Simulation summary

Within HLE16, C25H20BrNO3 in P1, no. 1 is found to have a calculated band gap Eg of 3.05 eV. PdMn in P4/mmm, no. 123 was studied in HSE06 hybrid DFT (remark: doubtful: it relaxed to a cell whose proportions differ from the given one's by over 8%), where its calculated band gap Eg equals 0.00 eV.